Relaxed structures from a DFT study of these cases:
- an O vacancy with added 2 H near the interface of Al2O3 on GaN(0001)
- an O vacancy near the interface of Al2O3 on GaN(0001)

They can include metastable forms and reference structures, such as a clean host or a free molecule. Learned potentials proposed many of the starting structures, and made any amorphous part.

A periodic cell (Al52Ga75H6N75O78, charge +3, net moment 1 μB), relaxed in r2SCAN:
286
Lattice="11.4785 0 0 -0.4415 11.47 0 -0.3313 -0.3754 23.6772" pbc="T T T"
N 0.796 10.101 0.045
N 8.75 2.469 0.132
N 2.528 4.003 0.054
N 7.877 5.506 0.054
N 6.544 0.182 0.243
N 0.339 1.694 0.203
N 10.968 4.785 0.169
N 4.76 6.277 0.188
N 6.97 8.566 0.161
N 3.916 9.379 0.215
N 1.695 7.066 0.255
N 10.063 7.837 0.275
N 9.164 10.901 0.282
Ga 5.167 1.489 0.686
Ga 2.159 2.201 0.711
Ga 7.365 3.747 0.701
Ga 10.481 3.003 0.804
Ga 4.313 4.476 0.754
Ga 1.248 5.247 0.817
Ga 9.587 6.019 0.826
Ga 6.567 6.763 0.791
Ga 3.489 7.583 0.836
Ga 0.353 8.362 0.836
Ga 5.682 9.839 0.849
Ga 2.548 10.636 0.762
Ga 10.969 11.344 0.813
Ga 8.305 0.737 0.863
Ga 8.698 9.091 0.884
N 5.186 1.444 2.671
N 2.112 2.203 2.679
N 10.503 2.97 2.745
N 7.396 3.73 2.689
N 4.306 4.489 2.715
N 6.533 6.786 2.747
N 2.542 10.621 2.722
N 8.288 0.691 2.787
N 1.235 5.26 2.754
N 9.616 6.017 2.767
N 3.439 7.561 2.769
N 0.357 8.326 2.771
N 8.728 9.088 2.807
N 5.652 9.854 2.78
N 10.955 11.373 2.752
Ga 3.432 0.936 3.345
Ga 5.638 3.216 3.338
Ga 6.508 0.184 3.371
Ga 0.356 1.694 3.368
Ga 8.724 2.481 3.381
Ga 2.552 3.973 3.369
Ga 10.946 4.75 3.392
Ga 7.843 5.499 3.371
Ga 4.763 6.27 3.365
Ga 1.675 7.041 3.4
Ga 10.063 7.804 3.397
Ga 6.962 8.567 3.412
Ga 3.873 9.353 3.379
Ga 0.796 10.106 3.405
Ga 9.178 10.88 3.398
N 6.51 0.167 5.323
N 3.419 0.925 5.311
N 0.343 1.683 5.331
N 8.729 2.458 5.341
N 5.635 3.216 5.305
N 2.537 3.97 5.333
N 10.938 4.739 5.349
N 7.846 5.507 5.325
N 4.753 6.276 5.328
N 3.865 9.337 5.337
N 9.175 10.868 5.349
N 1.659 7.025 5.354
N 10.06 7.797 5.351
N 6.963 8.576 5.36
N 0.779 10.088 5.354
Ga 5.185 1.435 5.937
Ga 4.307 4.487 5.931
Ga 6.526 6.783 5.949
Ga 8.278 0.664 5.953
Ga 2.101 2.189 5.97
Ga 10.499 2.956 5.971
Ga 7.398 3.73 5.95
Ga 1.218 5.243 5.984
Ga 9.608 6.013 5.966
Ga 3.423 7.548 5.955
Ga 0.341 8.302 5.988
Ga 8.741 9.078 5.97
Ga 5.631 9.856 5.959
Ga 2.542 10.611 5.958
Ga 10.94 11.37 5.974
N -0.093 -0.119 7.937
N 8.269 0.641 7.915
N 5.173 1.431 7.894
N 10.496 2.941 7.945
N 7.395 3.729 7.913
N 4.297 4.492 7.895
N 9.602 6.004 7.927
N 6.532 6.793 7.906
N 3.402 7.54 7.927
N 8.754 9.07 7.929
N 5.621 9.859 7.925
N 2.531 10.599 7.916
N 2.091 2.177 7.954
N 1.201 5.223 7.97
N 0.342 8.282 7.957
Ga 3.429 0.896 8.535
Ga 8.71 2.424 8.507
Ga 5.62 3.211 8.487
Ga 2.553 3.962 8.546
Ga 4.765 6.282 8.478
Ga 6.971 8.592 8.508
Ga 3.853 9.331 8.52
Ga 6.495 0.182 8.555
Ga 0.322 1.649 8.574
Ga 10.893 4.734 8.582
Ga 7.84 5.516 8.551
Ga 1.647 7.003 8.58
Ga 10.053 7.772 8.578
Ga 0.781 10.066 8.569
Ga 9.174 10.859 8.555
N 8.688 2.407 10.449
N 5.607 3.226 10.439
N 4.778 6.305 10.428
N 6.443 0.227 10.539
N 3.416 0.867 10.516
N 7.815 5.516 10.536
N 10.05 7.742 10.546
N 6.979 8.635 10.454
N 3.84 9.311 10.494
N 0.8 10.025 10.538
N 9.187 10.868 10.516
N 0.305 1.619 10.594
N 2.583 3.929 10.551
N 10.847 4.719 10.583
N 1.659 6.926 10.623
Ga 7.382 3.701 10.99
Ga 4.366 4.54 11.041
Ga 3.444 7.518 10.998
Ga 5.626 9.879 11.042
Ga 5.108 1.519 11.144
Ga 2.103 2.126 11.051
Ga 10.408 2.902 11.062
Ga 1.167 5.11 11.136
Ga 6.519 6.845 11.074
Ga 8.758 9.092 11.075
Ga 8.253 0.64 11.185
Ga 2.539 10.561 11.157
Ga -0.539 11.243 11.214
Ga 9.537 6.014 11.29
Ga 0.328 8.242 11.253
H 8.265 0.55 12.721
O 7.293 3.342 12.827
O 1.04 4.346 12.892
O 4.894 4.863 12.853
O 6.599 7.34 12.861
O 9.036 9.008 12.936
O 5.357 9.899 12.873
O 1.874 1.764 12.979
O 4.576 2.186 13.013
O 10.268 2.738 13.011
O 3.774 7.412 12.98
O -0.228 10.745 13.096
O 2.613 10.738 13.1
O 9.144 6.174 13.177
H 3.032 7.866 13.408
Al 0.441 2.639 13.651
Al 5.692 3.44 13.694
Al 8.17 7.651 13.706
Al 8.672 2.934 13.866
Al 5.413 8.334 13.867
Al 4.223 10.772 13.935
Al 1.637 0.106 13.964
Al 4.137 5.809 14.134
Al 10.357 9.421 14.122
Al 3.171 2.396 14.236
Al 1.212 4.925 14.502
H 1.287 9.034 14.666
O 0.239 1.141 14.843
O 8.513 1.404 14.773
O 2.489 6.039 14.871
O 6.976 8.657 14.862
O 5.411 0.53 14.957
O 4.126 3.902 14.971
Al 9.467 5.791 14.972
O 4.296 9.358 14.979
O 1.516 3.224 15.072
O 8.943 4.087 15.116
O 5.124 6.859 15.086
O 9.621 7.789 15.107
O 2.941 0.871 15.194
O 6.58 3.063 15.228
O -0.259 5.343 15.23
O 0.589 9.43 15.209
O 9.394 10.435 15.269
Al 10.024 0.701 15.363
Al 6.898 1.237 15.591
O 7.55 6.031 15.63
Al 7.902 9.732 15.953
Al 6.517 7.364 16.186
Al 7.462 4.316 16.258
Al 4.374 0.882 16.522
O 7.142 11.159 16.531
Al 0.692 2.125 16.605
Al 2.416 6.567 16.591
O 2.61 8.285 16.687
Al 4.09 9.197 16.695
O 10.355 1.687 16.757
Al 4.34 4.044 16.775
O 9.625 5.998 16.999
Al 0.883 8.826 17.013
Al -0.208 5.319 17.061
O 0.728 6.847 17.094
Al 9.531 7.762 17.056
O 7.894 8.384 17.113
O 6.055 1.486 17.197
O 3.766 2.456 17.294
O 0.382 3.703 17.44
O 5.931 4.607 17.381
O 5.309 8.064 17.374
O 3.95 10.79 17.439
O 3.183 5.268 17.471
O 10.652 9.051 17.464
O 8.53 3.921 17.737
O 1.444 1.225 17.891
Al 9.459 2.493 18.023
Al 7.073 0.419 18.075
O 1.53 9.766 18.465
O 8.474 1.205 18.71
Al 9.014 5.493 18.713
Al 1.532 -0.044 19.113
Al 3.482 2.377 19.082
O 10.837 5.107 19.105
O 9.664 7.324 19.07
Al 5.077 7.706 19.107
Al 5.93 4.695 19.236
Al 10.231 9.348 19.211
Al 0.38 3.517 19.336
O 5.873 10.84 19.251
O 10.567 2.294 19.401
O 2.217 3.64 19.413
Al 2.95 5.343 19.445
O 4.665 6.032 19.437
O 3.74 8.838 19.402
O 8.65 10.204 19.368
Al 4.071 10.675 19.379
O -0.634 11.06 19.356
O 3.373 0.625 19.52
O 1.706 6.659 19.526
Al 9.861 0.551 19.676
O 4.926 3.284 19.684
O 7.559 5.256 19.728
Al 1.959 8.463 19.722
Al -0.179 6.732 19.834
O 6.512 8.144 19.942
Al 7.09 9.752 19.893
O 0.127 8.522 20.108
O 1.605 -0.275 21.116
O 0.522 3.712 21.244
O 3.078 5.143 21.323
O 3.963 10.646 21.312
O 9.347 0.68 21.405
O 6.761 2.09 21.354
O 3.436 2.288 21.501
O 5.829 4.796 21.543
O 10.72 6.266 21.493
O 2.052 8.669 21.515
Al 5.29 2.955 21.621
O 8.985 3.877 21.574
Al 3.152 0.467 21.709
Al 7.619 5.159 21.707
O 8.009 6.947 21.738
O 4.832 7.669 21.736
O 10.012 9.283 21.704
O 7.227 9.808 21.656
Al 2.24 3.649 21.839
Al 0.488 9.63 21.791
Al 8.364 2.155 21.933
Al 6.635 8.106 21.909
Al 10.61 4.509 22.003
Al 4.5 5.919 22.016
Al 9.624 7.536 22.129
Al 3.676 9.032 22.051
Al 8.767 10.515 22.143
H 6.256 -0.226 22.899
H -0.024 1.291 22.859
H 1.38 6.718 22.912
N 3.095 0.523 23.659
N 5.27 2.875 23.656

A periodic cell (Al52Ga75H6N75O78, charge +4), relaxed in r2SCAN:
286
Lattice="11.4785 0 0 -0.4415 11.47 0 -0.3313 -0.3754 23.6772" pbc="T T T"
N 0.797 10.108 0.047
N 8.751 2.478 0.129
N 2.53 4.01 0.051
N 7.879 5.514 0.054
N 6.545 0.19 0.238
N 0.341 1.701 0.2
N 10.969 4.794 0.17
N 4.762 6.285 0.188
N 6.972 8.574 0.16
N 3.917 9.386 0.217
N 1.696 7.073 0.256
N 10.065 7.846 0.275
N 9.167 10.909 0.281
Ga 5.169 1.497 0.679
Ga 2.16 2.209 0.704
Ga 7.367 3.755 0.695
Ga 4.315 4.482 0.748
Ga 10.482 3.01 0.798
Ga 1.251 5.254 0.813
Ga 9.588 6.028 0.823
Ga 6.569 6.771 0.786
Ga 3.49 7.589 0.834
Ga 0.355 8.369 0.835
Ga 5.684 9.847 0.843
Ga 2.549 10.644 0.759
Ga 10.971 11.352 0.81
Ga 8.305 0.745 0.856
Ga 8.699 9.1 0.88
N 5.187 1.451 2.668
N 2.114 2.21 2.675
N 10.503 2.976 2.741
N 7.397 3.737 2.687
N 4.308 4.495 2.712
N 6.534 6.793 2.743
N 2.543 10.628 2.723
N 8.289 0.699 2.783
N 1.237 5.268 2.754
N 9.617 6.026 2.768
N 3.439 7.567 2.771
N 0.359 8.333 2.775
N 8.729 9.094 2.808
N 5.654 9.861 2.776
N 10.957 11.38 2.753
Ga 3.434 0.946 3.335
Ga 5.64 3.223 3.33
Ga 6.509 0.192 3.362
Ga 0.358 1.704 3.358
Ga 8.725 2.489 3.373
Ga 2.555 3.978 3.36
Ga 10.947 4.755 3.381
Ga 7.842 5.505 3.362
Ga 4.766 6.274 3.356
Ga 1.676 7.048 3.396
Ga 10.063 7.811 3.392
Ga 6.961 8.573 3.402
Ga 3.876 9.36 3.368
Ga 0.797 10.113 3.4
Ga 9.177 10.889 3.387
N 6.51 0.174 5.319
N 3.422 0.935 5.305
N 0.345 1.693 5.325
N 8.73 2.465 5.338
N 5.636 3.223 5.301
N 2.539 3.975 5.329
N 10.939 4.743 5.343
N 7.844 5.512 5.32
N 4.756 6.28 5.324
N 3.869 9.343 5.331
N 9.173 10.876 5.341
N 1.659 7.032 5.363
N 10.061 7.803 5.358
N 6.96 8.581 5.354
N 0.78 10.094 5.361
Ga 8.276 0.673 5.944
Ga 5.188 1.443 5.927
Ga 7.397 3.735 5.941
Ga 4.31 4.492 5.923
Ga 9.605 6.01 5.947
Ga 6.528 6.788 5.941
Ga 3.433 7.555 5.936
Ga 5.634 9.864 5.949
Ga 2.553 10.622 5.936
Ga 11.375 -0.086 5.953
Ga 2.102 2.194 5.961
Ga 10.498 2.96 5.962
Ga 1.218 5.24 5.966
Ga 0.341 8.308 5.977
Ga 8.734 9.09 5.95
N -0.103 -0.101 7.922
N 8.27 0.646 7.911
N 5.177 1.438 7.889
N 10.496 2.948 7.944
N 7.395 3.732 7.909
N 4.297 4.498 7.893
N 9.597 5.996 7.916
N 6.535 6.799 7.904
N 3.416 7.546 7.919
N 8.742 9.083 7.916
N 5.622 9.867 7.92
N 2.547 10.611 7.9
N 2.091 2.18 7.952
N 1.202 5.218 7.966
N 0.341 8.288 8
Ga 6.497 0.189 8.549
Ga 3.437 0.909 8.525
Ga 8.709 2.428 8.499
Ga 5.621 3.216 8.48
Ga 2.559 3.959 8.542
Ga 7.835 5.513 8.546
Ga 4.773 6.281 8.475
Ga 1.68 6.982 8.512
Ga 10.005 7.766 8.517
Ga 6.963 8.598 8.503
Ga 3.86 9.34 8.51
Ga 0.794 10.119 8.501
Ga 9.17 10.867 8.547
Ga 0.321 1.661 8.569
Ga 10.892 4.735 8.578
N 8.687 2.409 10.443
N 5.605 3.232 10.433
N 4.775 6.309 10.429
N 6.445 0.231 10.536
N 3.419 0.874 10.509
N 7.816 5.519 10.535
N 10.024 7.736 10.529
N 6.98 8.637 10.453
N 3.842 9.316 10.486
N 0.816 10.061 10.501
N 9.19 10.865 10.513
N 0.305 1.614 10.598
N 2.581 3.936 10.551
N 10.848 4.722 10.583
N 1.661 6.932 10.661
Ga 0.326 8.261 10.755
Ga 7.379 3.701 10.986
Ga 4.367 4.543 11.043
Ga 3.462 7.532 11.008
Ga 5.631 9.886 11.043
Ga 5.112 1.525 11.143
Ga 2.104 2.128 11.051
Ga 10.404 2.9 11.063
Ga 6.52 6.846 11.078
Ga 8.743 9.104 11.089
Ga 8.252 0.647 11.184
Ga 1.163 5.092 11.152
Ga 2.563 10.575 11.153
Ga -0.548 11.243 11.222
Ga 9.531 5.994 11.3
H 8.283 0.539 12.718
O 7.289 3.343 12.821
O 1.045 4.337 12.906
O 4.891 4.867 12.852
O 6.615 7.342 12.861
O 9.07 8.983 12.937
O 5.358 9.901 12.872
O 1.874 1.752 12.97
O 4.575 2.184 13.003
O 10.26 2.743 13.004
O 3.778 7.42 12.981
O -0.196 10.638 13.076
O 2.611 10.714 13.091
O 9.177 6.181 13.18
H 3.08 7.907 13.444
Al 0.431 2.615 13.648
Al 5.689 3.441 13.69
Al 8.178 7.641 13.724
Al 8.665 2.939 13.867
Al 5.428 8.337 13.87
Al 4.223 10.774 13.94
Al 1.629 0.084 13.96
Al 4.133 5.804 14.141
Al 3.174 2.374 14.231
Al 10.321 9.433 14.183
Al 1.22 4.896 14.527
H 1.322 9.066 14.716
O 0.215 1.1 14.783
O 8.502 1.41 14.772
O 2.482 6.037 14.87
O 6.982 8.662 14.863
O 5.402 0.542 14.956
O 4.112 3.893 14.965
Al 9.48 5.791 14.989
O 4.299 9.357 14.977
O 1.497 3.189 15.082
O 8.946 4.091 15.113
O 5.129 6.858 15.08
O 9.637 7.807 15.112
O 2.934 0.848 15.181
O 6.578 3.075 15.221
O -0.246 5.348 15.242
O 0.577 9.42 15.221
O 9.369 10.455 15.291
Al 10.016 0.72 15.365
Al 6.888 1.246 15.595
O 7.561 6.045 15.603
Al 7.881 9.739 15.977
Al 6.516 7.361 16.189
Al 7.462 4.327 16.251
Al 4.367 0.884 16.53
O 7.117 11.167 16.536
Al 0.709 2.15 16.62
Al 2.413 6.576 16.594
O 10.375 1.731 16.729
O 2.603 8.295 16.67
Al 4.088 9.2 16.698
Al 4.338 4.046 16.775
O 9.624 6.004 16.992
Al 0.878 8.828 17.032
Al -0.204 5.332 17.079
O 0.725 6.863 17.103
Al 9.53 7.768 17.09
O 7.887 8.379 17.117
O 6.046 1.503 17.197
O 3.754 2.459 17.291
O 5.932 4.624 17.367
O 5.305 8.064 17.37
O 3.952 10.793 17.439
O 0.407 3.724 17.451
O 3.181 5.273 17.465
O 10.646 9.068 17.471
O 8.528 3.93 17.73
O 1.446 1.215 17.878
Al 9.467 2.507 18.012
Al 7.064 0.439 18.081
O 1.532 9.769 18.47
O 8.486 1.213 18.687
Al 9.011 5.496 18.714
Al 1.537 -0.038 19.115
Al 3.489 2.384 19.089
O 10.835 5.117 19.101
O 9.662 7.329 19.06
Al 5.079 7.713 19.108
Al 5.931 4.705 19.23
Al 10.234 9.368 19.223
Al 0.384 3.53 19.346
O 5.872 10.856 19.256
O 10.572 2.305 19.39
O 2.222 3.644 19.42
Al 2.953 5.35 19.448
O 4.666 6.038 19.431
O 3.741 8.844 19.398
O 8.65 10.217 19.365
Al 4.071 10.68 19.384
O -0.631 11.075 19.36
O 3.374 0.63 19.516
O 1.707 6.664 19.526
Al 9.863 0.564 19.674
O 4.932 3.293 19.674
O 7.558 5.265 19.724
Al 1.962 8.467 19.728
Al -0.178 6.74 19.836
O 6.515 8.157 19.939
Al 7.09 9.766 19.895
O 0.127 8.527 20.108
O 1.609 -0.269 21.116
O 0.521 3.724 21.244
O 6.764 2.097 21.346
O 3.081 5.152 21.323
O 3.964 10.65 21.312
O 9.348 0.691 21.401
O 3.442 2.295 21.494
O 5.83 4.804 21.542
O 10.717 6.274 21.491
O 2.053 8.674 21.518
Al 5.294 2.963 21.618
O 8.986 3.887 21.571
Al 3.155 0.474 21.71
Al 7.619 5.168 21.706
O 8.01 6.956 21.735
O 4.834 7.676 21.734
O 10.013 9.293 21.699
O 7.229 9.818 21.656
Al 2.243 3.656 21.835
Al 0.491 9.638 21.793
Al 8.364 2.165 21.93
Al 6.637 8.115 21.906
Al 10.609 4.519 22.005
Al 4.502 5.927 22.016
Al 9.624 7.546 22.129
Al 3.677 9.038 22.053
Al 8.769 10.526 22.141
H 6.258 -0.219 22.895
H -0.024 1.297 22.856
H 1.381 6.727 22.913
N 3.097 0.531 23.658
N 5.273 2.883 23.653

A periodic cell (Al52Ga75H6N75O78, charge +2), relaxed in r2SCAN:
286
Lattice="11.4785 0 0 -0.4415 11.47 0 -0.3313 -0.3754 23.6772" pbc="T T T"
N 0.801 10.108 0.039
N 8.753 2.474 0.126
N 2.529 4.012 0.052
N 7.879 5.512 0.051
N 6.546 0.188 0.24
N 0.342 1.701 0.199
N 10.97 4.793 0.162
N 4.762 6.283 0.183
N 6.973 8.572 0.159
N 3.919 9.385 0.21
N 1.697 7.073 0.251
N 10.066 7.843 0.271
N 9.167 10.906 0.279
Ga 5.168 1.496 0.685
Ga 2.161 2.209 0.71
Ga 7.367 3.753 0.697
Ga 10.483 3.011 0.802
Ga 4.314 4.482 0.753
Ga 1.249 5.254 0.816
Ga 9.588 6.026 0.824
Ga 6.568 6.768 0.791
Ga 3.49 7.589 0.834
Ga 0.355 8.37 0.834
Ga 5.683 9.844 0.848
Ga 2.551 10.643 0.76
Ga 10.973 11.35 0.811
Ga 8.307 0.742 0.86
Ga 8.701 9.096 0.882
N 5.183 1.45 2.669
N 2.111 2.21 2.677
N 10.501 2.977 2.742
N 7.394 3.736 2.685
N 4.303 4.496 2.713
N 6.53 6.792 2.744
N 2.54 10.628 2.718
N 10.954 11.38 2.749
N 8.287 0.697 2.783
N 1.232 5.268 2.751
N 9.614 6.024 2.763
N 3.436 7.568 2.765
N 0.355 8.333 2.767
N 8.726 9.094 2.804
N 5.649 9.859 2.777
Ga 3.429 0.942 3.348
Ga 5.635 3.223 3.339
Ga 6.505 0.19 3.371
Ga 0.354 1.7 3.371
Ga 8.722 2.488 3.381
Ga 2.547 3.98 3.372
Ga 10.944 4.757 3.396
Ga 7.841 5.506 3.372
Ga 4.758 6.277 3.368
Ga 1.671 7.049 3.404
Ga 10.061 7.811 3.4
Ga 6.959 8.574 3.414
Ga 3.868 9.359 3.383
Ga 0.793 10.112 3.408
Ga 9.177 10.886 3.401
N 6.502 0.174 5.319
N 3.412 0.929 5.31
N 0.337 1.689 5.329
N 8.724 2.465 5.336
N 5.628 3.222 5.302
N 2.528 3.979 5.332
N 10.933 4.747 5.348
N 7.84 5.513 5.323
N 4.742 6.284 5.327
N 10.054 7.803 5.347
N 3.854 9.342 5.336
N 9.17 10.874 5.347
N 1.65 7.032 5.351
N 6.955 8.582 5.357
N 0.772 10.094 5.35
Ga 5.176 1.441 5.941
Ga 4.299 4.494 5.936
Ga 8.271 0.67 5.954
Ga 2.094 2.196 5.975
Ga 10.493 2.963 5.974
Ga 7.391 3.736 5.952
Ga 1.211 5.255 5.999
Ga 9.602 6.022 5.974
Ga 6.516 6.788 5.95
Ga 3.408 7.555 5.969
Ga 0.334 8.309 6.002
Ga 8.736 9.083 5.978
Ga 5.62 9.862 5.962
Ga 2.53 10.616 5.971
Ga 10.936 11.374 5.985
N -0.099 -0.115 7.94
N 8.257 0.65 7.91
N 5.16 1.436 7.894
N 2.084 2.185 7.95
N 10.488 2.947 7.941
N 7.385 3.733 7.909
N 4.286 4.497 7.895
N 9.593 6.013 7.928
N 6.515 6.796 7.9
N 3.379 7.546 7.934
N 8.744 9.074 7.928
N 5.604 9.866 7.92
N 2.514 10.603 7.923
N 1.191 5.237 7.978
N 0.33 8.29 7.954
Ga 3.414 0.898 8.546
Ga 8.703 2.43 8.51
Ga 5.61 3.217 8.491
Ga 7.83 5.523 8.55
Ga 4.744 6.29 8.482
Ga 6.957 8.597 8.5
Ga 3.835 9.336 8.532
Ga 6.484 0.186 8.557
Ga 0.316 1.655 8.578
Ga 2.54 3.969 8.556
Ga 10.884 4.741 8.589
Ga 1.617 7.022 8.638
Ga 10.056 7.781 8.612
Ga 0.766 10.058 8.619
Ga 9.165 10.867 8.554
N 8.683 2.414 10.449
N 5.599 3.229 10.44
N 4.753 6.31 10.427
N 6.948 8.636 10.437
N 6.432 0.228 10.536
N 3.407 0.871 10.521
N 7.794 5.519 10.526
N 3.82 9.316 10.501
N 9.172 10.879 10.506
N 0.3 1.639 10.584
N 2.572 3.932 10.553
N 10.834 4.726 10.583
N 10.039 7.754 10.552
N 0.777 10.02 10.565
N 1.621 6.95 10.653
Ga 7.375 3.707 10.992
Ga 4.353 4.544 11.04
Ga 3.406 7.521 11.003
Ga 8.737 9.089 11.034
Ga 5.604 9.879 11.039
Ga 5.098 1.519 11.146
Ga 2.095 2.128 11.071
Ga 10.407 2.912 11.066
Ga 1.158 5.133 11.14
Ga 6.495 6.848 11.06
Ga 8.244 0.643 11.181
Ga 2.504 10.562 11.172
Ga -0.541 11.261 11.201
Ga 9.525 6.037 11.267
Ga 0.278 8.251 11.582
H 8.239 0.572 12.716
O 7.301 3.341 12.83
O 1.041 4.336 12.883
O 4.893 4.855 12.851
O 6.553 7.322 12.853
O 8.909 9.037 12.899
O 5.348 9.893 12.872
O 1.888 1.758 12.993
O 4.59 2.175 13.018
O 10.285 2.723 13.017
O 3.757 7.406 12.989
O 2.61 10.745 13.111
O -0.289 10.871 13.084
O 9.097 6.163 13.152
H 2.981 7.823 13.398
Al 0.46 2.62 13.658
Al 5.699 3.434 13.695
Al 8.132 7.642 13.671
Al 8.688 2.921 13.86
Al 5.385 8.328 13.861
Al 10.378 9.386 13.901
Al 4.219 10.773 13.93
Al 1.625 0.025 14.06
Al 4.139 5.805 14.132
Al 3.172 2.383 14.23
Al 1.209 4.931 14.484
H 1.419 9.186 14.69
O 8.545 1.393 14.77
O 0.275 1.147 14.902
Al 9.462 5.791 14.93
O 2.494 6.03 14.876
O 6.962 8.644 14.85
O 5.444 0.51 14.951
O 4.142 3.898 14.968
O 4.285 9.359 14.98
O 1.527 3.236 15.076
O 8.948 4.084 15.106
O 5.116 6.856 15.099
O 9.626 7.763 15.06
O 2.978 0.879 15.217
O 6.594 3.049 15.227
O -0.269 5.334 15.208
O 0.826 9.731 15.236
O 9.444 10.387 15.187
Al 10.052 0.656 15.353
Al 6.929 1.223 15.577
O 7.547 6.021 15.626
Al 7.946 9.718 15.891
Al 6.532 7.367 16.176
Al 7.474 4.309 16.251
Al 4.405 0.883 16.509
O 7.2 11.144 16.511
Al 0.687 2.116 16.608
Al 2.412 6.565 16.588
O 2.636 8.277 16.73
Al 4.114 9.197 16.694
O 10.352 1.633 16.776
Al 4.349 4.048 16.766
Al -0.21 5.322 17.03
O 9.629 6.01 16.996
Al 9.581 7.776 16.968
Al 0.945 8.932 16.99
O 0.728 6.844 17.068
O 7.94 8.389 17.078
O 6.088 1.461 17.185
O 3.8 2.456 17.293
O 0.348 3.697 17.431
O 5.941 4.599 17.38
O 5.342 8.077 17.377
O 10.7 9.06 17.422
O 3.97 10.792 17.44
O 3.192 5.269 17.471
O 8.544 3.922 17.732
O 1.461 1.277 17.938
Al 9.466 2.488 18.017
Al 7.107 0.39 18.054
O 1.562 9.808 18.476
O 8.477 1.205 18.718
Al 9.026 5.513 18.699
Al 1.539 -0.019 19.136
Al 3.475 2.382 19.062
O 10.841 5.115 19.112
O 9.691 7.351 19.07
Al 5.091 7.709 19.102
Al 5.937 4.695 19.227
Al 10.241 9.333 19.172
O 5.892 10.829 19.241
Al 0.378 3.521 19.326
O -0.626 11.056 19.339
O 10.567 2.296 19.406
O 2.216 3.653 19.405
Al 2.957 5.35 19.434
O 4.675 6.037 19.433
O 3.758 8.843 19.405
O 8.665 10.199 19.357
Al 4.086 10.682 19.371
O 3.393 0.636 19.533
O 1.719 6.672 19.517
Al 9.87 0.547 19.668
O 4.92 3.293 19.686
O 7.568 5.265 19.719
Al 1.974 8.475 19.712
Al -0.166 6.744 19.823
O 6.526 8.138 19.944
Al 7.108 9.744 19.885
O 0.145 8.54 20.097
O 1.607 -0.257 21.115
O 0.527 3.715 21.242
O 3.082 5.152 21.318
O 3.976 10.653 21.312
O 9.355 0.68 21.401
O 6.765 2.101 21.353
O 3.438 2.3 21.509
O 5.835 4.804 21.54
O 10.737 6.278 21.491
O 2.061 8.683 21.508
Al 5.29 2.963 21.612
O 8.991 3.883 21.572
O 7.24 9.808 21.649
Al 3.164 0.478 21.702
Al 7.625 5.163 21.7
O 8.02 6.95 21.737
O 4.84 7.675 21.736
O 10.025 9.286 21.71
Al 2.243 3.658 21.837
Al 0.492 9.637 21.779
Al 8.37 2.159 21.926
Al 6.644 8.108 21.907
Al 10.617 4.519 21.995
Al 4.504 5.925 22.011
Al 3.684 9.04 22.046
Al 9.635 7.541 22.124
Al 8.778 10.517 22.139
H 6.256 -0.22 22.896
H -0.021 1.299 22.856
H 1.379 6.723 22.908
N 3.099 0.53 23.655
N 5.272 2.882 23.653
